HSE06 hybrid DFT gives Ba replacing Ga in Ga7AlAs8 [F-43m] (ordered alloy, 24g Wyckoff site, 4-fold As coordination, average bond length 2.46 Å) a distance from the Ba atom to its nearest neighbour, As (charge +1) of 2.90 Å, a displacement of the Ba atom from the lattice site (charge +1) of 1.15 Å, a distance from the Ba atom to its nearest neighbour, As (charge 0) of 2.93 Å, a displacement of the Ba atom from the lattice site (charge 0) of 0.99 Å, a distance from the Ba atom to its nearest neighbour, As (charge -1) of 2.95 Å and a displacement of the Ba atom from the lattice site (charge -1) of 0.91 Å.